compound; symmetry; theory; largest lasting magnetic moment of any d shell in the paramagnetic regime [μB]; largest equal-time local magnetic moment of any d shell [μB]; ratio of the quasiparticle effective mass to the band mass
NbPd₂; Immm, No. 71; PBEsol+DMFT; 0.134; 1.764; 1.115